Simulation summary

Task: estimate the r2SCAN+rVV10 with HSE06 band edges result for molybdenum-site gallium in 2H-MoTe2 (remark: this method missed its lab check).
Answer: most positive thermodynamically stable charge state 1 e